Ag3CuI4 in I-42m by r2SCAN+rVV10 -> rms displacement along one axis at 0 K (Ag) 0.062 Å, rms displacement along one axis at 0 K (Cu) 0.062 Å, rms displacement along one axis at 0 K (I) 0.050 Å
spinel Ho2MgSe4 by r2SCAN+rVV10 -> rms displacement along one axis at 0 K (Ho) 0.037 Å, rms displacement along one axis at 0 K (Mg) 0.060 Å, rms displacement along one axis at 0 K (Se) 0.043 Å